First-principles data

Formula	Symmetry	Case	Functional	Density of electronic states g(E) within roughly 0.4 eV on either side of the Fermi level [states/eV per atom]
Ti2Ir2Au	P4/mbm	point defect Ir_i^{0}, 30-atom cell	PBEsol	0.575
MgY3Ni8	Cm	point defect Vac_Y^{0} (next to 3 Mg, 12 Ni and 1 Y), 36-atom cell	HSE06	0.563